cadmium(II) selenide (space group P6$_3$mc, no. 186), WZ, (0001)[1-100] shear loading, other σ$_{ij}$ = 0 | r²SCAN | length of the most stretched Cd–Se bond at 17.5% shear strain: 2.688 Å | length of the most stretched Cd–Se bond at 21% shear strain: 2.704 Å | length of the most stretched Cd–Se bond at 24.5% shear strain: 2.726 Å | length of the most stretched Cd–Se bond at 28% shear strain: 2.756 Å | length of the most stretched Cd–Se bond at 31.5% shear strain: 2.801 Å | length of the most stretched Cd–Se bond at 35% shear strain: 2.897 Å